First-principles data

Task: estimate the LDA result for a 5-layer stack of WS2 in AbA BcB CaC BcB CbC stacking (stacking written from the bottom layer up, anion sites capitalized) (remark: not checked against measurements).
Answer: change in average atomic-site electrostatic potential from layer 1 to layer 2 (numbered from the bottom up) -66.7 mV, change in average atomic-site electrostatic potential from layer 2 to layer 3 (numbered from the bottom up) -77.7 mV, change in average atomic-site electrostatic potential from layer 3 to layer 4 (numbered from the bottom up) 76.6 mV and change in average atomic-site electrostatic potential from layer 4 to layer 5 (numbered from the bottom up) -12.2 mV

Q: What does HSE06 on r2SCAN+rVV10 geometries give for a 5-layer stack of MoS2 in AbA BcB CbC BaB AcA stacking (stacking written from the bottom layer up, anion sites capitalized) (remark: not checked against measurements)?
A: The change in average atomic-site electrostatic potential from layer 1 to layer 2 (numbered from the bottom up) is -43.7 mV, the change in average atomic-site electrostatic potential from layer 2 to layer 3 (numbered from the bottom up) is -0.6 mV, the change in average atomic-site electrostatic potential from layer 3 to layer 4 (numbered from the bottom up) is -51.0 mV and the change in average atomic-site electrostatic potential from layer 4 to layer 5 (numbered from the bottom up) is -57.2 mV.

Q: What does HSE06 on r2SCAN+rVV10 geometries give for 5-layer WSe$_{2}$ with AbA BcB CaC AbA BcB stacking (stacking written from the bottom layer up, anion sites capitalized) (remark: not checked against measurements)?
A: The change in average atomic-site electrostatic potential from layer 1 to layer 2 (numbered from the bottom up) is -37.1 mV, the change in average atomic-site electrostatic potential from layer 2 to layer 3 (numbered from the bottom up) is -45.8 mV, the change in average atomic-site electrostatic potential from layer 3 to layer 4 (numbered from the bottom up) is -46.2 mV and the change in average atomic-site electrostatic potential from layer 4 to layer 5 (numbered from the bottom up) is -52.2 mV.

Task: estimate the LDA result for AbbA-BccB-CaaC-stacked 3-layer InSe (stacking written from the bottom layer up, anion sites capitalized) (remark: not checked against measurements).
Answer: change in average atomic-site electrostatic potential from layer 1 to layer 2 (numbered from the bottom up) 3.8 mV and change in average atomic-site electrostatic potential from layer 2 to layer 3 (numbered from the bottom up) -30.9 mV

Task: estimate the rev-vdW-DF2 with spin-orbit coupling result for a 4-layer stack of BN in Ab Bc Ca Ac stacking (stacking written from the bottom layer up, anion sites capitalized) (remark: not checked against measurements).
Answer: change in average atomic-site electrostatic potential from layer 1 to layer 2 (numbered from the bottom up) 162.7 mV, change in average atomic-site electrostatic potential from layer 2 to layer 3 (numbered from the bottom up) 139.2 mV and change in average atomic-site electrostatic potential from layer 3 to layer 4 (numbered from the bottom up) -24.0 mV